Simulation summary

With HSE06 hybrid DFT, we obtain for a substitutional Sn impurity at the As site (Sn<sub>As</sub>) in Ga<sub>7</sub>AlAs<sub>8</sub> (F-43m) (ordered alloy, 16e site, 4 Ga neighbours at a mean 2.46 Å) a closest tin–gallium distance, charge state 0 of 2.55 Å and an off-center distance of the Sn dopant, charge state 0 of 0.04 Å.
Calculations on oxygen on the arsenic site near the Al<sub>2</sub>O<sub>3</sub>/In<sub>0.5</sub>Ga<sub>0.5</sub>As(001) interface (As-terminated In<sub>0.5</sub>Ga<sub>0.5</sub>As) (4.4 Å deep in In<sub>0.5</sub>Ga<sub>0.5</sub>As, measured from interface 1 (upper As-terminated (001) face of In<sub>0.5</sub>Ga<sub>0.5</sub>As against Al<sub>2</sub>O<sub>3</sub>), 2 Ga + 2 In neighbours) with HISS (remark: one site in one model; includes a wider rearrangement of the stack; the same calculation in HSE06 missed its lab check) yield an ε(+1/-1) − E<sub>VBM</sub>, In<sub>0.5</sub>Ga<sub>0.5</sub>As of 0.60 eV.
Calculations on a Zr atom (bonded to 6 O at 2.02 to 2.27 Å and 1 Cl at 2.57 Å; bonded to the added Cl; 3.5 Å into the monoclinic ZrO2(010) from the electrode's outer plane) at interstitial Cl (2.3 Å into the monoclinic ZrO2(010) from the electrode's outer plane) in a stack of monoclinic ZrO2(010) between TiN(001) electrodes with 5.5 more O per nm² with PBEsol ΔSCF on r2SCAN geometries (remark: atoms' shifts narrowly missed their lab check; one small model of the interface; a final state screened by an electron from the metal, up to 1 eV under the poorly screened one; the oxide's binding energies are probably too high) yield a Zr 3d binding energy relative to gas-phase ZrF<sub>4</sub> (solid referenced to the Fermi level, gas to the vacuum level) of -9.41 eV.
Calculations on an O atom (neighbours Ga at 1.82 Å (which has 4 O), Zn at 1.98 Å (4 O), Zn at 2.02 Å (5 O), Zn at 2.11 Å (5 O)) in amorphous InGaZnO<sub>4</sub> generated with a cooling rate of 3 K/ps (defect-free quenched configuration #6, spectral broadening 1 eV, measured ZnO peak used as the energy calibration standard) with r2SCAN with a full core hole (remark: such values missed their lab check; a learned potential made the glass) yield a leading-edge position of the O K-edge XAS at σ<sub>abs</sub> = 0.25 Mb of 532.33 eV, an O K-edge XAS intensity-weighted average energy (IWAE, 528–548 eV) of 539.04 eV, a 1st peak energy in O K-XANES (of 2 peaks) of 534.5 eV and an O K-edge absorption peak energy (2nd of 2 peaks) of 538.2 eV.
Calculations on Zn- and Mo-codoped o-ZrO<sub>2</sub> (Pca2₁), Zn at 6.25% and Mo at 6.25% of the cation sublattice (fully relaxed at zero stress, one Zr<sub>28</sub>Zn<sub>2</sub>Mo<sub>2</sub>O<sub>64</sub> special quasirandom structure, uniform switching path that exchanges the polar and spacer layers) with r2SCAN meta-GGA (remark: not checked against measurements) yield a ferroelectric switching barrier of 14.9 meV per formula unit, a ΔE between final and initial polarization states, E<sub>final</sub> − E<sub>initial</sub>, with dopants kept on their original sites of 4.7 meV per formula unit and a c-axis spontaneous polarization, half the polarization change on switching of 41.6 μC/cm2.
Calculations on the reaction Ti(NMe2)4 → Ti(NMe2)3* + NMe2* (dissociative adsorption) on bare Co(0001) (0.84 nm² cell) with r2SCAN+rVV10 (remark: not checked against measurements) yield an E<sub>ads</sub> before reaction (negative = bound) of -2.29 eV, an overall reaction energy, from the separated reactants to the product of -2.11 eV and an energy of the product at the best site found, relative to the separated reactants of -2.31 eV.
With RPBE//rev-vdW-DF2, we obtain for NiCl adsorbed on the H-precovered (12.8 nm⁻²), Al/Ni-terminated NiAl(110) surface (simulation cell of 0.94 nm² in the surface plane) (remark: the same calculation in rev-vdW-DF2 missed its lab check on clean surfaces) an E<sub>form</sub> (ref. Ni(s), HCl(g), H<sub>2</sub>(g)) of -0.32 eV and a coverage-induced change in adsorption energy from the clean surface (positive if weaker) of -0.11 eV.
Calculations on the reaction Zr(CH3O)(MeCp)2(CH3)* + H* → Zr(CH3O)(MeCp)(CH3)* + MeCpH* on Si-terminated ZrSi2(021) (axes c < a < b) (MeCpH: 1-methylcyclopentadiene) with rev-vdW-DF2 (remark: this method puts whole depositions too far uphill) yield a surface reaction energy ΔE, each adsorbate in its own cell of -0.58 eV.
Calculations on Co(acac)3 adsorbed on Co/Si-terminated CoSi2(110) (acac: acetylacetonate) with rev-vdW-DF2 yield a nearest surface Co distance from adsorbate C of 2.11 Å, a nearest surface Si distance from adsorbate O of 1.79 Å, a nearest surface Si distance from adsorbate C of 1.95 Å, a nearest surface Co distance from adsorbate O of 1.98 Å, a longest C–C bond in the adsorbed species of 1.52 Å and a longest Co–O bond in the adsorbed species of 2.03 Å.
With harmonic transition-state theory on r2SCAN+rVV10//rev-vdW-DF2, we obtain for Cl transfer to the surface (SiH<sub>2</sub>Cl<sub>2</sub>* → SiH<sub>2</sub>Cl* + Cl*) on the Si-terminated (112) slab of tetragonal WSi<sub>2</sub> with a preadsorbed W layer of 18.5 atoms nm⁻² (simulation cell of 1.24 nm² in the surface plane) (remark: the same calculation in rev-vdW-DF2 missed its lab check on clean surfaces' barriers; an adsorbed state may be short-lived; the layer is metastable; only an estimate, as no saddle converged; further bonds break past the saddle) a log₁₀(k_−1/s⁻¹), reverse step, per site with θ = 1 for each reacting adsorbate, T = 300 °C of 1.5.
With rev-vdW-DF2, we obtain for the reaction CH3CH(CH3)OH* → CH3CH(CH3)O* + H* on Ru(0001) precovered with 9.8 CO per nm² (1.02 nm² cell) (remark: this method missed its lab check on clean surfaces' barriers; the barrier may be too high, as the path starts above the reactants' lowest state) an activation energy (E<sub>a</sub>) relative to the adsorbed reactant state of 1.01 eV and a transition-state destabilization relative to the clean surface, both energies referenced to the gas (positive = less stable) of 0.18 eV.
With PW6B95-D3(BJ)//ωB97X-D3(BJ), we obtain for the formation of PtH(CH<sub>3</sub>)<sub>3</sub>(CO)<sub>2</sub> from Pt(CH<sub>3</sub>)<sub>2</sub>(CO)<sub>2</sub> and CH<sub>4</sub> by gas-phase oxidative addition (remark: the same calculation in ωB97M-V missed its lab check on activation energies) a 298 K activation enthalpy for the singlet channel measured from the separated-reactant asymptote of 241.2 kJ mol⁻¹.